Simulation summary

gas-phase oxidative addition TaHCp2 + CH4 → TaH2(CH3)Cp2; PW6B95-D3(BJ)//ωB97X-D3(BJ) (remark: the same calculation in ωB97M-V missed its lab check on transition metals' reaction enthalpies; strong spin-orbit coupling is left out); heat of reaction ΔH at 298 K: -40.1 kJ mol⁻¹
the gas-phase oxygen transfer Pt(PF3)3 + N2O → PtO(PF3)3 + N2; r2SCAN-D4//ωB97X-D3(BJ) (remark: the same calculation in ωB97M-V missed its lab check on transition metals' reaction enthalpies; a species has a lower, rearranged form; strong spin-orbit coupling is left out; a species is a high-lying triplet, not what would really form); heat of reaction ΔH at 298 K: 78.4 kJ mol⁻¹